DFT results

## RuAl$_2$ (#139), Pd$_{\mathrm{Al}}$ center, with 25% palladium
MS2 results
remark: doubtful
total magnetization of the cell: 0.000 μ_B
highest spin moment of any atom: 0.000 μ_B

## Mg2CdZnTe4 (I-42m), Sb substituting for Cd, 1 in 4
HSE06 results
remark: doubtful
total magnetization of the cell: 0.500 μ_B
highest spin moment of any atom: 0.212 μ_B

## BeTe (F-43m), Si substituting for Te, 1 in 27
r2SCAN+D3(BJ) results
remark: doubtful
total magnetization of the cell: 2 μ_B

## InGaSSe (#160), Co$_{\mathrm{In}}$ center (next to 1 Ga and 3 S), with 12.5% cobalt
r2SCAN+D3(BJ) results
total magnetization of the cell: 2 μ_B
highest spin moment of any atom: 2.057 μ_B

## Co$_2$NiCuAl$_4$ (#99), Rh$_{\mathrm{Co}}$ center (site 2 of 2), 1 out of 8
PBEsol results
remark: doubtful
total magnetization of the cell: 0.119 μ_B
highest spin moment of any atom: 0.198 μ_B

## Cs$_3$RbBr$_4$ (#65), Te$_{\mathrm{Br}}$ center (next to 5 Cs and 1 Rb), 1 out of 16
vdW-DF2 results
total magnetization of the cell: 1 μ_B

## SrCuCrS3 (P21/m), F substituting for S (next to 3 Cr), 16.7% F
PBEsol+U results
total magnetization of the cell: 7 μ_B
highest spin moment of any atom: 3.821 μ_B

## EuH2C2O6 (Amm2), B substituting for C (site 1 of 3), 1 in 8
GAM results
total magnetization of the cell: 25 μ_B
highest spin moment of any atom: 6.356 μ_B

## MgZnO$_2$ (#26), N$_{\mathrm{O}}$ center (next to 3 Mg and 1 Zn), 1 out of 16
LDA results
total magnetization of the cell: 1 μ_B
highest spin moment of any atom: 0.606 μ_B

## Ba2FeNbO6 (P4/mmm), Hf substituting for Nb, 1 in 4
HSE12 results
remark: not the ground state; doubtful
total magnetization of the cell: 19 μ_B

## CuFeSe$_2$ (#111), Ar$_{\mathrm{i}}^{0}$ center, periodic cell with 32 atoms
HSE06 results
total magnetization of the cell: 0.000 μ_B
highest spin moment of any atom: 3.589 μ_B

## orthorhombic YCuSnS3 (Ama2, No. 40), cobalt-on-copper substitution (Co(Cu)), 1 out of 6
optB88-vdW results
total magnetization of the cell: 2 μ_B
highest spin moment of any atom: 1.717 μ_B

## CaAgRhH$_6$ (#216), Mn$_{\mathrm{Rh}}$ center, 1 out of 4
PBEsol results
total magnetization of the cell: 2 μ_B

## SbFeO2F2 (C2/c), Se substituting for O, 1 in 12
r²SCAN results
total magnetization of the cell: 0.000 μ_B
highest spin moment of any atom: 4.088 μ_B

## VIn$_7$Se$_8$ (#8), dopants on mutually distant sites
r2SCAN+D3(BJ)-ATM results
total magnetization of the cell: 4 μ_B
highest spin moment of any atom: 1.948 μ_B
pair interaction energy (negative = attractive): -0.065 eV

## SbSBr (#12), Sb$_{\mathrm{S}}^{0}$ center, periodic cell with 36 atoms
r²SCAN results
total magnetization of the cell: 1 μ_B
highest spin moment of any atom: 0.229 μ_B